First-principles data

When the (11-20) surface of Ta2VO6 (P-31m) (7.7 Å film) is calculated with PET-OMat-S (machine-learned potential), the surface energy is 1.3 J/m². We ran HSEsol on Al-site Ni in Zr2FeAl3 (P63/mmc, No. 194) (on 1 of 18 sublattice sites) (remark: not the ground state) and found that its N(E) within ~0.4 eV of E_F is 0.486 states/eV per atom, its electron spin polarization in an energy window around E_F is 15.39 %, its net spin magnetization integrated over the cell is 9.753 Bohr magnetons and its largest on-site spin moment is 2.796 Bohr magnetons. When a (100)-oriented MgNiIn surface (Pnma, No. 62) (t_film = 17.0 Å) is calculated with HSE12s+SOC, the workfunction is 3.9 eV. When La4Ni3O8 (I4/mmm) is calculated with r²SCAN, the electron spin polarization in an energy window around E_F is -31.04 % and the largest on-site spin moment is 0.740 Bohr magnetons. When PdAu2In3Sn (P-1) is calculated with PET-OMAD-S (machine-learned potential), the G_Hill is 17.94 GPa, the Young's modulus (Voigt–Reuss–Hill average) is 49.36 GPa, the max. Γ phonon freq. (computed cell) is 177.0 cm⁻¹, the Voigt-Reuss-Hill Poisson ratio ν_VRH is 0.376, the longitudinal wave velocity of the polycrystalline aggregate is 2.921 km/s and the polycrystalline shear wave velocity is 1.302 km/s. When a (0001)-oriented film of MnPt2Ni9 (approx. thickness: 12 Å, orientation: {111} (parent cubic basis), substitution: Fe for outermost Ni) is calculated with r²SCAN, the workfunction is 5.0 eV. We ran PBEsol+DMFT on Ti-site W in Ti4Cu3O12 (Im-3, No. 204) (on 1 of 8 sublattice sites) and found that its maximum long-time d-shell magnetic moment in the paramagnetic phase is 0.511 Bohr magnetons and its largest instantaneous d-electron local moment is 0.882 Bohr magnetons. We ran r²SCAN-L on Mg substituting for Ta in 2H-TaS2 (P63/mmc) (1 in 8) (remark: doubtful: it includes the strain energy of another functional's geometry) and found that its substitution energy is 1.9 eV. When the (11-20) surface of CaNiSi2 (P63/mmc) (7.7 Å film) is calculated with rMS-RPBEl, the workfunction is 3.8 eV. We ran GGA-PBEsol on a (010)-oriented Pt5Cu surface (Cmmm, No. 65) (t_film = 17.4 Å) and found that its calculated VBM–CBM gap is 0.0 eV. We ran r²SCAN on a (10-10)-oriented film of Ti6Bi2P (thickness ≈ 12 Å, indices referred to the ordered cell) and found that its workfunction is 4.0 eV. We ran r²SCAN on Si substituting for Ga (site 2 of 2) in ZnGa4Al5 (P-1) (1 in 20) and found that its substitution energy is 0.6 eV. We ran HSE on a (110) film of Y2RuCo (about 7 Å thick, with Pt for the outermost Co) (remark: doubtful) and found that its workfunction is 3.6 eV. We ran GGA-PBEsol on Co5Pt2 (C2/m, No. 12) and found that its total magnetic moment per atom is 1.3 μB per atom. We ran MS1 on Si-site Se (site 3 of 5) in 15R-SiC (on 1 of 35 sublattice sites) (remark: doubtful: it includes the strain energy of another functional's geometry) and found that its substitution energy is 6.2 eV. We ran PET-MAD-S 1.6 (machine-learned potential) on CaMg2Zn9 (C2/m, No. 12) and found that its V/N is 16 A^3/atom. When a neutral Li vacancy (site 2 of 3) in Li3MoO3F3 (R3) (40-atom cell) is calculated with r²SCAN, the calculated largest gap near E_F is 4.214 eV and the calculated energy separation between the highest filled and lowest empty states is 0.000 eV. When O-site N (4-fold site) in Y2Zr2O7 (C2/m, No. 12) (on 1 of 21 sublattice sites) is calculated with SevenNet-l3i5+D3(BJ) (machine-learned potential), the substitution energy is 5.0 eV. When a (100)-oriented MgAl2GeN4 surface (I-42m, No. 121) (t_film = 9.0 Å) is calculated with r²SCAN+SOC (remark: doubtful: it includes the strain energy of another functional's geometry), the surface energy is 3.8 J/m². When a (100)-oriented ZrMoSi surface (Pnma, No. 62) (t_film = 13.9 Å) is calculated with HSE, the calculated VBM–CBM gap is 0.0 eV. When Te-site As (site 3 of 3) in Hf2TiSe3Te3 (P3m1, No. 156) (on 1 of 12 sublattice sites) is calculated with r²SCAN, the N(E) within ~0.4 eV of E_F is 0.202 states/eV per atom. We ran GGA-PBEsol on Cu-site Co in LaScCu4 (Cmmm, No. 65) (on 1 of 16 sublattice sites) and found that its N(E) within ~0.4 eV of E_F is 0.682 states/eV per atom. We ran GGA-PBEsol on a (010)-oriented PdAg4Sn surface (C2/m, No. 12) (t_film = 6.4 Å) and found that its workfunction is 4.5 eV. When a (110)-oriented TiNbVIr surface (F-43m, No. 216) (t_film = 8.7 Å) is calculated with MACE-MPA-0 (machine-learned potential), the surface energy is 2.3 J/m².